Simulation summary

formula	symmetry	case	method	calculated band-gap energy [eV]
InGa2N3	P3m1, No. 156	+2.4% biaxial strain parallel to (0001)	ωB97X	6.11